Simulation summary

At the SevenNet-0 (machine-learned potential) level, molybdenum chromium nitride (Mo₃CrN₄) [P6̄m2, #187] (-1.6% (0001) biaxial strain) shows an energy relative to the unstrained cell of 10.61 meV/atom and a mean in-plane stress, positive in tension of -11.38 GPa.
According to CHGNet 0.3.0 (machine-learned potential), zinc platinum silicide (Zn₃Pt₃Si₂) [Pmmm, #47] (under 8 GPa pressure) has a volume of 14 Å³/atom.
At the PBE level, Ti2NbVO8 [Cmm2] (remark: doubtful: the average over energy may be far from the value at the Fermi level itself, and can even change the other way) shows a density of states within about 0.4 eV of the Fermi level of 0.383 states/eV per atom and a spin polarisation near the Fermi level of 79.23 %.
According to PBEsol, cubic perovskite KSnI3 [Pm-3m] (remark: doubtful: the gap is so narrow that the bands may be crossed or inverted) has a theoretical smallest direct gap of 0.032 eV.